DFT results

| Formula | Symmetry | System | Theory | Remark | Energy of substitution [eV] |
|---|---|---|---|---|---|
| Cs2Hg3Sn2S8 | P-1 | Al_{Hg} center (3-fold site), 1 of 6 replaced | LDA | doubtful: it includes the strain energy of another functional's geometry | -1.46 |
| A15 V3Pt | - | Fe_{Pt} center, 1 of 8 replaced | LDA | doubtful: it includes the strain energy of another functional's geometry | 0.71 |
| zirconium monotelluride | P-6m2 | Ca_{Zr} center, 1 of 18 replaced | r²SCAN+rVV10 | - | -0.02 |
| B-tantalum(V) oxide | C2/c | In_{Ta} center, 1 of 8 replaced | r²SCAN | - | 9.10 |